Calculated properties

Task: estimate the PET-MAD-S 1.6 (machine-learned potential) result for Cu2SnP2 (P-3m1, #164) (remark: without LO-TO splitting).
Answer: highest zone-center phonon frequency 307 cm⁻¹

Q: What does HSE06 give for Sc3SnP2 (P6_3/mmc, #194) (remark: without LO-TO splitting)?
A: The highest zone-center phonon frequency is 367 cm⁻¹.

Task: estimate the PET-OMat-S (machine-learned potential) result for CoNiAg6 (Cmmm, #65) (remark: without LO-TO splitting).
Answer: highest zone-center phonon frequency 214 cm⁻¹

Q: What does MACE-MPA-0 (machine-learned potential) give for Ta3W2Mo3 (Pmmm) (remark: without LO-TO splitting)?
A: The highest zone-center phonon frequency is 221 cm⁻¹.

Task: estimate the PBEsol result for RuBi2 (Pnnm) (remark: without LO-TO splitting).
Answer: highest zone-center phonon frequency 210 cm⁻¹

Q: What does rev-vdW-DF2 give for SnMoS2Te2 (P-6m2, #187) (remark: without LO-TO splitting)?
A: The highest zone-center phonon frequency is 328 cm⁻¹.

Q: What does MACE-MPA-0 (machine-learned potential) give for distrontium silicate (I4/mmm, #139) (remark: without LO-TO splitting)?
A: The highest zone-center phonon frequency is 579 cm⁻¹.

Q: What does SevenNet-0 (machine-learned potential) give for Al6As3Sb2Bi (C2/m, #12) (remark: without LO-TO splitting)?
A: The highest zone-center phonon frequency is 222 cm⁻¹.

Task: estimate the PBEsol result for Nb2ZnAl3 (R-3m) (remark: without LO-TO splitting).
Answer: highest zone-center phonon frequency 534 cm⁻¹

Q: What does GFN1-xTB (tight binding) give for In4NPAs2 (P3m1) (remark: without LO-TO splitting)?
A: The highest zone-center phonon frequency is 441 cm⁻¹.

Task: estimate the MACE-MPA-0 (machine-learned potential) result for AgAuGa2S8 (P-1, #2) (remark: without LO-TO splitting).
Answer: highest zone-center phonon frequency 462 cm⁻¹

Q: What does rVV10 give for C8O4Te2 (Pnnm, #58) (+3% biaxial strain in the (001) plane, other dimensions held) (remark: without LO-TO splitting)?
A: The highest zone-center phonon frequency is 1735 cm⁻¹.

Task: estimate the PBEsol result for Pb3Nb2TiO9 (P-3m1, #164) (remark: without LO-TO splitting).
Answer: highest zone-center phonon frequency 702 cm⁻¹

Q: What does LDA give for RuIrO4 (Pmn2_1, #31) (remark: without LO-TO splitting)?
A: The highest zone-center phonon frequency is 778 cm⁻¹.

Q: What does PET-OMat-S (machine-learned potential) give for Nb2W3Sn (Cmmm, #65) (remark: without LO-TO splitting)?
A: The highest zone-center phonon frequency is 227 cm⁻¹.

Task: estimate the SevenNet-0 (machine-learned potential) result for Li3MgCr2Pd18 (I4mm) (remark: not the ground state; without LO-TO splitting).
Answer: highest zone-center phonon frequency 325 cm⁻¹

Task: estimate the MACE-MPA-0 (machine-learned potential) result for VRu5 (Cmmm, #65) (remark: without LO-TO splitting).
Answer: highest zone-center phonon frequency 210 cm⁻¹

Task: estimate the MACE-MPA-0 (machine-learned potential) result for CaYCo2Al (Imm2, #44) (remark: without LO-TO splitting).
Answer: highest zone-center phonon frequency 287 cm⁻¹

Task: estimate the PBEsol result for NaPtO6I (P312) (remark: without LO-TO splitting).
Answer: highest zone-center phonon frequency 651 cm⁻¹

Task: estimate the BEEF-vdW result for C12H14MnN4O14 (P-1, #2) (remark: without LO-TO splitting).
Answer: highest zone-center phonon frequency 3743 cm⁻¹

Task: estimate the EAM (force field) result for CoPt4Cu3 (P3m1, #156) (remark: without LO-TO splitting).
Answer: highest zone-center phonon frequency 262 cm⁻¹

Task: estimate the PBEsol result for Ag7Ga3 (C2/m) (remark: without LO-TO splitting).
Answer: highest zone-center phonon frequency 170 cm⁻¹

Q: What does r2SCAN give for NiW (Pm-3m, #221) (remark: without LO-TO splitting)?
A: The highest zone-center phonon frequency is 34 cm⁻¹.

Task: estimate the r2SCAN result for Zr2CrMnCo2 (Cmcm) (remark: doubtful: it relaxed to a cell whose proportions differ from the given one's by over 8%; without LO-TO splitting).
Answer: highest zone-center phonon frequency 318 cm⁻¹